Calculated properties

| Formula | Symmetry | System | Theory | Remark | Result |
|---|---|---|---|---|---|
| α-PdCl₂(110) | - | reaction Pd* + 2 Cl* + 2 H(Me2amd)(g) → Pd vacancy + Pd(Me2amd)2(g) + 2 HCl(g) (Me2amd = N,N'-dimethylacetamidinate) at a top Pd atom (originally bonded to 4 Cl), cell area 1.55 nm² | rev-vdW-DF2//r²SCAN+rVV10 | r2SCAN+rVV10 missed its lab check on which materials etch | ΔE_rxn per atom removed (overall reaction) 3.73 eV |
| CF₄ adsorbed on GaN(0001) with NH₂ on 3/4 of the top Ga atoms and NH₃ on the remaining 1/4 | - | adsorbed as the whole molecule, 0.95 per square nanometre | ωB97M-V//r²SCAN+rVV10 | not checked against measurements; the slab has an unscreened polarization field | binding energy to the surface (negative if bound) -0.21 eV |
| gaseous Se(NEtMe)2 | - | name: bis(ethylmethylamido)selenium | ωB97X-D3(BJ) | - | Se–N interatomic distance (central atom to ligand) 1.820 Å; nitrogen–selenium–nitrogen angle 108 ° |
| an O vacancy with added 2 H near the interface of SiO2 on the polar faces of 4H-SiC | - | 2.6 Å into the amorphous SiO2 from interface 1, the Si face, (0001), of 4H-SiC against SiO2 | DFT-r2SCAN | one site in one model; shallow levels aren't counted; includes a wider rearrangement of the stack; its rebonding leaves an atom further out short of a bond | stable charge state at the VBM of 4H-SiC 2 e; stable charge state at the CBM of 4H-SiC 0.00 e |
| amorphous In-Ga-Zn oxide (In:Ga:Zn = 1:3:2) | - | O atom (bonded to 2 In and 1 Ga; 3.01 Å from the defect) at interstitial H (charge -1; as H on metal; nearest metals Zn at 1.8 Å, In at 2.0 Å, Zn at 2.0 Å, Ga at 3.1 Å and Zn at 3.6 Å) | DFT-r2SCAN | such values missed their lab check; a learned potential made the glass; usually not the lowest form at this charge; includes a lasting rearrangement of the glass | NQCC C_Q for ¹⁷O 4.94 MHz; EFG tensor asymmetry 0.48 |
| P63mc phase of AlN incorporating 1.3×10²¹ Sc atoms per cm³ in place of 2.78% of its Al atoms | - | regularly spaced neutral dopants, constrained to the pristine r2SCAN cell, no SO coupling | DFT-r2SCAN | not checked against measurements | host-core-aligned shift of the valence band maximum (VBM) with doping -0.047 eV; unfolded spectral weight of the valence band maximum 99 %; Sc contribution to the valence band maximum 1.2 %; shift of the conduction band minimum on doping, referenced to the host atomic cores 0.009 eV; Bloch character retained by the conduction band edge 99 %; scandium character of the conduction band edge 0.6 % |
| baddeleyite-type hafnium oxide | - | Ta–Zr defect pair (Ta_Hf–Zr_Hf), charge -1, spin 1, about C1 symmetry, nucleus: Ta with 7 O at 2.10 to 2.26 Å, part of the defect and with the most spin | PBEsol on HSE06 geometries | transition-metal guests' couplings missed their lab check; much of the isotropic part may be the PAW potential's error; the PAW potential made test molecules' isotropic parts too large; the orbital term is left out, and may be large; the isotropic part lacks core polarization | isotropic hyperfine interaction parameter for tantalum-181 -232 MHz |
| hydroxylated (-111) face of monoclinic-phase ZrO₂ bearing 4.5 bridging OH groups per square nanometer | - | C atom (bonded to 3 H and N; one of 6 alike) of intact adsorbed ZrCp(NMe2)3, surface coverage 0.75 nm⁻² | HSE06 ΔSCF on r²SCAN+rVV10 geometries | its lab check passed, but had no case like this; partly dissociated, with a bond stretched by over 18%; a bond of the surface opens | binding energy Eb of the carbon 1s level with respect to the vacuum level of the surface without adsorbates (calibrated to one measured line) 289.70 eV |
| zinc-blende InP | F-43m | In on P's site, charge -1, spin 1/2, about Cs symmetry, nucleus: In with 4 In at 2.63 to 2.79 Å, part of the defect and with the most spin | r²SCAN on HSE06 geometries | - | net spin within the atom's Voronoi cell 0.266 electrons |
| a-InZnO (In:Zn = 1:1) | - | Zn atom (bonded to 4 O; 3.39 Å from the defect) at an O vacancy holding one H (charge +1; as H on metal; the missing O was bonded to 1 In and 2 Zn; nearest metals Zn at 1.8 Å, In at 2.1 Å, Zn at 2.4 Å, Zn at 3.4 Å and Zn at 3.5 Å) | DFT-r2SCAN | such values missed their lab check; a learned potential made the glass; the structure isn't a minimum in HSE06 | ⁶⁷Zn quadrupolar coupling constant C_Q -28.6 MHz; EFG tensor asymmetry 0.33 |
| α-cristobalite SiO₂(101) with a single-silanol density of 4.9 nm⁻² | - | band of the bend of OH bonded to Hf and Si (mixed with the Si-O stretch of OH bonded to Si; bend of OH bonded to Si; the higher in wavenumber of 2 such; 2 modes per cell) at the reacting site before the step Hf-O-H* + ZnEt2 → Hf-O-ZnEt* + C2H6 (earlier: HfCl4 binds at O-H and loses Cl as HCl, then H2O replaces the grafted group's Cl with OH, releasing HCl (three times)), simulation cell of 1.6 nm² | r²SCAN+rVV10 | not checked against measurements | infrared intensity I⊥ (per cell, field perpendicular to the surface plane) 18 km/mol |
| reaction Ni(EtCp)2* → Ni(cyclo[C(CHCH3)CHCHCHCH])(EtCp)* + H* on Al/Ni-terminated NiAl(110) precovered with 11.0 H per nm² | - | A = 1.64 nm² | rev-vdW-DF2 | - | C-H separation at the saddle point for the dissociating bond 1.74 Å; imaginary frequency of the transition state (magnitude, rigid slab) 650 cm-1; q_Bader(ads) at the TS -0.08 e; E_ZPE(TS) − E_ZPE(IS) -0.19 eV |
| hydroxylated α-Al₂O₃(0001) slab bearing 15.3 bridging OH per square nanometer of surface | - | band of the torsion of CH3 bonded to Si (mixed with the skeletal bend at OH bonded to two Al; skeletal bend at Al bonded to six O; 4 modes per cell) at the reacting site before the step O-SiMe3* + AlMe3 → O-AlMe2* + SiMe4 (earlier: SiMe3(NMe2) binds at O-H and loses NMe2 as HNMe2), simulation cell of 1.4 nm² | rev-vdW-DF2 | not checked against measurements; less sure, as it couples to atoms that were held | infrared intensity I⊥ (per cell, field perpendicular to the surface plane) 11 km/mol |
| Mg-Ge co-doped h-BN-like GaN (16.7% Mg, 16.7% Ge of cation sites), constrained to be planar | - | zero stress, one Ga₃₂Mg₈Ge₈N₄₈ special quasirandom structure (SQS) | DFT-r2SCAN | not checked against measurements | cell length a 3.344 Å; unit-cell parameter c 4.604 Å |
| amorphous Ga-Zn oxide (Ga:Zn = 1:5) | - | O atom (bonded to 4 Zn; 3.78 Å from the defect) at an O vacancy holding one H (charge +1; as H on metal; the missing O was bonded to 5 Zn; nearest metals Zn at 2.1 Å, Zn at 2.1 Å, Zn at 2.4 Å, Zn at 2.4 Å and Zn at 2.8 Å) | DFT-r2SCAN | not checked against measurements; a learned potential made the glass; without the cell's charged background, about 0.2 eV higher per unit of positive charge; with the core hole its sign may differ | ΔEB(O 1s, initial state) with respect to the pristine-film O average 0.21 eV; O 1s binding energy shift in the initial-state approximation, relative to the same atom without the defect 0.24 eV |
| gaseous RuMe(CO)2 | - | name: dicarbonyl(methyl)ruthenium | binary-encounter-Bethe (BEB) theory on G0W0 levels//ωB97X-D3(BJ) | not checked against measurements | peak electron-impact TICS 16.0 Å²; E(σ_max) for electron-impact ionization 80 eV |